Simulation summary

C9H10N4S2 [P-1] was studied in r²SCAN+rVV10, where its VB1–VB2 splitting equals 0.08 eV. magnesium arsenate [P2_1/c] was studied in r2SCAN meta-GGA, where its VB1–VB2 splitting equals 0.00 eV. Within r²SCAN+rVV10, ThCs2I5Cl [I4mm] is found to have a VB1–VB2 splitting of 0.00 eV. CrLa2O6 [C2/c] was studied in r2SCAN meta-GGA, where its VB1–VB2 splitting equals 0.00 eV. Within r²SCAN+rVV10, C18H16N2PtS2 [Cc] is found to have a VB1–VB2 splitting of 0.00 eV. CuAlP2Se6 [R3] was studied in r²SCAN+rVV10, where its VB1–VB2 splitting equals 0.00 eV. ZnMg2F6 [Pnnm] was studied in r2SCAN meta-GGA, where its VB1–VB2 splitting equals 0.00 eV. Within r²SCAN+rVV10, AgSrBrCl2 [P2_1/m] is found to have a VB1–VB2 splitting of 0.00 eV. Within r2SCAN meta-GGA, RhCdCuF6 [P4_2nm] is found to have a VB1–VB2 splitting of 0.00 eV. MgCsSbTe3 [Cmc2_1] was studied in r²SCAN+rVV10, where its VB1–VB2 splitting equals 0.19 eV. ZrLa2Te5 [Pnma] was studied in r²SCAN+rVV10, where its VB1–VB2 splitting equals 0.17 eV. Within r2SCAN meta-GGA, CdBF5 [C2/c] is found to have a VB1–VB2 splitting of 0.27 eV. SnGe6Se8 [R-3] was studied in r²SCAN+rVV10, where its VB1–VB2 splitting equals 0.08 eV. HgRb6S4 [P6_3mc] was studied in r²SCAN+rVV10, where its VB1–VB2 splitting equals 0.00 eV. Within r2SCAN meta-GGA, RaCu2O4 [I41/a] is found to have a VB1–VB2 splitting of 0.00 eV. ThAuTlTe3 [Cmcm] was studied in r²SCAN+rVV10, where its VB1–VB2 splitting equals 0.13 eV. Within r2SCAN meta-GGA, TlCsTeF6 [P3] is found to have a VB1–VB2 splitting of 1.75 eV. Within r²SCAN+rVV10, C19H16O2 [P-1] is found to have a VB1–VB2 splitting of 0.04 eV. Zn2CdCl6 [C2/c] was studied in r²SCAN+rVV10, where its VB1–VB2 splitting equals 0.00 eV. Within r2SCAN meta-GGA, HoSbO4 [P2_1/c] is found to have a VB1–VB2 splitting of 0.00 eV. C15H14BrNO [P-1] was studied in r²SCAN+rVV10, where its VB1–VB2 splitting equals 0.02 eV. lithium pyrophosphate [P-1] was studied in r2SCAN meta-GGA, where its VB1–VB2 splitting equals 0.00 eV. CdHg2CaF8 [I-4m2] was studied in r2SCAN meta-GGA, where its VB1–VB2 splitting equals 0.09 eV. Within r2SCAN meta-GGA, VMg3N3 [Cmcm] is found to have a VB1–VB2 splitting of 0.00 eV.